Computed values

[PBEsol] MoPd₃ in No. 194: lowest optical phonon frequency at Γ (imaginary shown as negative) = 98.95 cm⁻¹, ab-plane electron-phonon resistivity at 300 K = 13.28 uOhm cm, c-axis ρ_e-ph at 300 K = 81.64 uOhm cm, e-ph coupling constant = 0.320, electron mean free path at 300 K = 6.067 nm
[r²SCAN+D4] HIOSr in No. 186, under an applied pressure of 1.5 GPa: low-frequency dielectric constant = 7